First-principles data

| crystal | space group | system | theory | remark | result |
|---|---|---|---|---|---|
| oxygen vacancy with an added fluorine atom near the interface of amorphous Al<sub>2</sub>O<sub>3</sub> deposited on monolayer WSe<sub>2</sub> | - | 1.7 Å into the a-Al<sub>2</sub>O<sub>3</sub> from interface 1 | TASK | one site in one model; shallow levels aren't counted | energetically favored charge state across the whole bandgap of monolayer (ML) WSe<sub>2</sub> 1 e |
| tetragonal SrTiO3 | I4/mcm | Re on Ti's site, charge +1, spin 1, about C1 symmetry, nucleus: O with 1 Ti at 1.97 Å, 1 Re at 1.98 Å and 2 Sr at 2.72 to 2.73 Å, 1.98 Å from the atom with the most spin | r2SCAN on HSE06 geometries | some of the distortion may be the host's own; in a test radical the isotropic part was over 25% off the all-electron value | ¹⁷O A<sub>iso</sub> -5.01 MHz; ¹⁷O dipolar hyperfine coupling T (A∥ = a<sub>iso</sub> + 2T) 3.36 MHz |
| LiF(100) | - | ligand transfer F* + Al(NMe2)3 → NMe2* + AlF(NMe2)2, which hands NMe2 to a top Li atom (originally bonded to 5 F), 1.18 nm^2 surface supercell | r2SCAN+rVV10 | not checked against measurements | adsorption energy E<sub>ads</sub> prior to reaction, with negative values for exothermic adsorption -1.45 eV; E<sub>rxn</sub> for the most stable form of the surface found, isolated reactants to isolated products 1.82 eV |
| ordered Hf<sub>0.5</sub>Zr<sub>0.5</sub>O<sub>2</sub> | Pc | Ti<sub>Hf</sub>–Mg<sub>Hf</sub>, polar orthorhombic phase, Hf and Zr in alternate (001) planes, charge -1, spin 1/2, about C1 symmetry, nucleus: Mg with 6 O at 2.08 to 2.34 Å, part of the defect, 2.1 Å from the atom with the most spin | HSE06 hybrid DFT | this charge is never the stable one; the isotropic part lacks core polarization | ²⁵Mg principal hyperfine coupling constant of smallest magnitude 2.35 MHz; ²⁵Mg principal hyperfine coupling constant of intermediate magnitude 3.09 MHz; largest-magnitude principal value of the ²⁵Mg hyperfine tensor 3.12 MHz |
| TiSi | Pnma | randomly placed Ti atoms on Si sites, 3.1 per 100 lattice sites, or 6% of the Si sites, begun with parallel moments, atoms at rest, averaged over directions | PBEsol + Kubo-Greenwood | may be somewhat high, as the method gives the perfect crystal a resistivity too; the host has few or slow carriers, so it may be off severalfold; relaxed without spin | residual resistivity ρ_↑ of the spin channel parallel to the initial magnetic moments 310 μΩ·cm; residual resistivity ρ_↓ of the spin channel antiparallel to the initial magnetic moments 320 μΩ·cm |
| Mo at the Σ9 symmetric tilt GB in fcc Rh with boundary plane (114) and tilt axis [1-10] | - | on Rh sites, solute coverage 0.82 atoms/nm² | LAK + Landauer transport | the same calculation in r2SCAN missed its lab check on pure metals' clean boundaries; may not be converged | excess specific resistance relative to the clean boundary 0.019 fΩ m²; AR 0.418 fΩ m²; average reflection probability R 50.0 %; Landauer G/A 1.196 ×10¹⁵ S/m² |
| zinc selenide (ZnSe) | - | N<sub>Se</sub>–In<sub>Zn</sub>, 0 charge state, C_3v configuration | r2SCAN meta-GGA | - | mean bond length d_N–Zn from the defect N to its 3 nearest Zn atoms (64-atom host supercell, 1×1×1 k-mesh) 1.997 Å; net μ<sub>spin</sub> 0 μB |
| amorphous gallium zinc oxide with an atomic Ga:Zn ratio of 5:1 | - | O atom (bonded to 2 Ga and 1 Zn; 3.73 Å from the defect) at an O vacancy (charge 0; the missing O was bonded to 3 Ga; nearest metals Ga at 1.5 Å, Ga at 1.6 Å, Ga at 2.1 Å, Ga at 3.6 Å and Ga at 3.7 Å) | HSE06 on r2SCAN geometries | such values missed their lab check; a learned potential made the glass | ¹⁷O NMR quadrupolar coupling parameter C_Q 5.06 MHz |
| HfO<sub>2</sub>(-111) (monoclinic, clean surface) | - | ordered monolayer of the phosphonic acid C6H2F5O3P (R-PO(OH)2 → RPO3H* + H*, R = pentafluorophenyl, H* on a surface anion), molecules packed at 2.29 per nm², 1 to a cell | optB88-vdW on rev-vdW-DF2 geometries | not checked against measurements; protons moved, so the layer isn't quite the equation's product | reaction energy per molecule relative to the uncoated surface and gas-phase molecules (negative = favorable) -4.15 eV |
| ordered Mg<sub>0.125</sub>Zn<sub>0.875</sub>Se | F-43m | Sb<sub>Se</sub> defect, ordered alloy, 16e site, CN = 4 (Zn), mean bond 2.47 Å | DD-RSH-CAM | - | r<sub>min</sub>(Sb–Zn), charge state q = 0 2.56 Å; antimony displacement from the lattice site in the 0 charge state 0.08 Å; r<sub>min</sub>(Sb–Zn), charge state q = -1 2.53 Å; antimony displacement from the lattice site in the -1 charge state 0.01 Å |
| tetragonal ZrO<sub>2</sub> (P42/nmc) whose O sites are 3.12% vacant, uncompensated | - | in-plane lattice fixed to that of the (001)-oriented polar phase under -2% biaxial strain, own lowest-energy orientation, Zr<sub>32</sub>O<sub>62</sub> supercell | DFT-LDA | the same calculation in r2SCAN+rVV10 missed its lab check | energy relative to the polar orthorhombic Pca2_1 film -13.8 meV per formula unit |
| free-standing (0001) film of 4 cation layers cut from hexagonal (P-3m1) La<sub>2</sub>O<sub>3</sub> | - | Miller indices referred to a 3.9 × 3.9 × 6.1 Å cell, 2×2 surface cell, 3 NH<sub>3</sub> adsorbed per 53 Å² cell on each surface | r2SCAN+rVV10 | not checked against measurements | percentage change from bulk in the separation of cation layers 1 and 2 (labelled from the surface inwards, mean of upper and lower faces) -0.1 %; percentage change from bulk in the separation of cation layers 2 and 3 (labelled from the surface inwards, mean of upper and lower faces) 0.3 % |
| reaction Cu(dmap)2* → Cu(dmap)* + dmap* on Al-terminated θ-CuAl2(001) precovered with 10.9 O per nm² | - | 1.83 nm² cell, dmap: 1-dimethylamino-2-propoxide | optB88-vdW//rev-vdW-DF2 | the same calculation in rev-vdW-DF2 missed its lab check on clean surfaces' barriers; the surface itself rearranges; the layer rearranges into a higher form than its reference, and a lower one may exist; an adsorbed state may be short-lived; it may split as it lands; the layer has a lower arrangement that the search missed | transition-state energy relative to the adsorbed reactant 0.38 eV |
| amorphous InGaZnO_x (In/Ga/Zn molar ratio 1/1/2) | - | O atom (bonded to 2 In and 1 Zn; 3.43 Å from the defect) at an O vacancy holding one H (charge -1; as H on metal; the missing O was bonded to 1 Ga and 2 Zn; nearest metals Zn at 1.6 Å, Ga at 1.7 Å, Zn at 2.1 Å, Zn at 3.2 Å and Ga at 3.3 Å) | r2SCAN meta-GGA | not checked against measurements; a learned potential made the glass; it may ionize in a larger cell; metals trap two of the electrons, and in HSE06 such forms are almost never as stable as charge +1; without the cell's charged background, about 0.2 eV higher per unit of positive charge; with the core hole its sign may differ | initial-state O 1s core-level binding energy shift relative to the O average in the defect-free film -0.78 eV; change in the atom's initial-state O 1s binding energy on introducing the defect -0.01 eV |
| monoclinic ZrO2 | P21/c | Hf on Zr's site next to Ti on Zr's site, charge -2, spin 1, about C1 symmetry, nucleus: Zr with 7 O at 1.98 to 2.32 Å, 3.93 Å from the atom with the most spin | r2SCAN on HSE06 geometries | - | atomic spin population (Voronoi partitioning) 0.025 electrons |
| reaction SiF* → F* + Si* on Si-terminated tetragonal WSi2(112) precovered with 4.8 Cl per nm² | - | cell cross-section 1.24 nm^2 | harmonic transition-state theory on rev-vdW-DF2 | this method missed its lab check on clean surfaces' barriers; the surface itself rearranges; the layer rearranges into a higher form than its reference, and a lower one may exist | log10 k<sub>b</sub> (s⁻¹ per site, unit coverages) at 300 °C 1.2 |
| oxygen vacancy near the a-ZrO<sub>2</sub>/a-Al<sub>2</sub>O<sub>3</sub> interface | - | 1.9 Å into the amorphous Al2O3 from interface 1, total charge +2, reaction: H in the O vacancy + H on a nearby anion → the vacancy + H2 | r2SCAN + harmonic transition-state theory | one path at one site in one model; an end point may not be fully relaxed; the reactants have a lower arrangement; only H's modes are counted, with one too many at the saddle; no tunnelling; not checked against measurements | k<sub>H</sub>/k<sub>D</sub> for the forward reaction at 125 °C 1.5; k<sub>H</sub>/k<sub>D</sub> for the forward reaction at 400 °C 1.2 |
| amorphous In-Ga oxide (In:Ga = 1:1) | - | Ga atom (bonded to 4 O at 1.82 to 1.93 Å), defect-free, quenched sample 6 | r2SCAN with semicore states | such values missed their lab check; a learned potential made the glass | gallium-71 quadrupolar coupling C_Q 20.7 MHz |
| O vacancy with added H near the Al<sub>2</sub>O<sub>3</sub>/Al<sub>0.25</sub>Ga<sub>0.75</sub>N(0001) interface | - | 0.8 Å deep in a-Al<sub>2</sub>O<sub>3</sub> on Ga-face Al<sub>0.25</sub>Ga<sub>0.75</sub>N (0001), interface 1 | r2SCAN meta-GGA | one site in one model; one charge is only metastable; the passivant doesn't stay bonded at the defect; the same calculation in HSE06 missed its lab check | Fermi level position above the Al<sub>0.25</sub>Ga<sub>0.75</sub>N VBM where the stable charge state changes between +2 and +1 -0.05 eV |
| rutile titanium dioxide | - | Rh<sub>Ti</sub> defect, charge +1, spin 1, about Cs symmetry, nucleus: Ti with 6 O at 1.92 to 2.04 Å, 2.99 Å from the atom with the most spin, mean of 2 alike | PBEsol on HSE06 geometries | - | atomic spin population (Voronoi partitioning) -0.003 electrons |
| alpha-alumina | - | H<sub>i</sub>–Hf<sub>Al</sub>, overall spin moment 1 μB when the defect charge is +1, 0 μB when it is 0 | DD-r2SCAN | one charge is never the lowest (negative U); such values missed their lab check | structural relaxation energy of the q = +1 state from the atomic positions of the q = 0 state 1.86 eV; S<sub>HR</sub> in charge state +1, from the geometry of charge state 0 34; 1D effective phonon energy ħΩ, charge +1, +1/0 CCD 48 meV; structural relaxation energy of the q = 0 state from the atomic positions of the q = +1 state 1.90 eV; S<sub>HR</sub> in charge state 0, from the geometry of charge state +1 34; 1D effective phonon energy ħΩ, charge 0, +1/0 CCD 50 meV |
| aluminum nitride (AlN) | - | Li<sub>Al</sub>–Hf<sub>Al</sub>, lowest-energy configuration for each charge state | HSE06 hybrid DFT | not checked against measurements | variation in defect formation energy with Fermi level at the top of the valence band, charge state +1, isotropic volume change of -1.5% 219 meV; variation in defect formation energy with Fermi level at the top of the valence band, charge state +1, isotropic volume change of +1.5% -222 meV; E<sub>form</sub>(ε<sub>biax</sub> = -2%) − E<sub>form</sub>(ε<sub>biax</sub> = 0), (001) plane, q = +1, E<sub>F</sub> = E<sub>V</sub> 400 meV; E<sub>form</sub>(ε<sub>biax</sub> = +2%) − E<sub>form</sub>(ε<sub>biax</sub> = 0), (001) plane, q = +1, E<sub>F</sub> = E<sub>V</sub> -507 meV; change in defect formation energy at -1% strain under uniaxial stress along [100] for charge state +1, most favorable orientation, Fermi level at the VBM 67 meV; change in defect formation energy at +1% strain under uniaxial stress along [100] for charge state +1, most favorable orientation, Fermi level at the VBM -88 meV |
| initially bare ZrN(100), after adsorbing 1.2 I per nm² | - | reaction HI(g) → I(surface) + 1/2 H2(g), 0.84 nm² cell | r2SCAN+rVV10 | not checked against measurements | mean reaction energy between zero coverage and this coverage -2.77 eV |
| t-Hf<sub>0.75</sub>Zr<sub>0.25</sub>O<sub>2</sub>:Mg (P42/nmc) with 3.12% Mg on the cation sublattice and 1.56% charge-compensating V_O on the O sublattice | - | zero external stress, random alloy modelled by one Hf<sub>23</sub>Zr<sub>8</sub>MgO<sub>63</sub> SQS | HSE06 on r2SCAN+rVV10 geometries | not checked against measurements | highest occupied electronic level measured from that of the polar Pca2_1 structure, with energies lined up at the anions -0.11 eV; conduction-band-minimum shift from the polar Pca21 phase's value, anion-aligned 0.56 eV |